First-principles data

Ni₂MnPtO₈ (P2/m, No. 10) by r²SCAN+U => plasma frequency 1.89 eV, RMS Fermi velocity 2.23 ×10⁵ m/s, ρ0 × λ 34.1 ×10⁻¹⁶ Ω m², ħω_p,min 1.44 eV, maximum plasma frequency 2.47 eV, resistivity scaling figure of merit ρλ for the best axis 21.8 ×10⁻¹⁶ Ω m²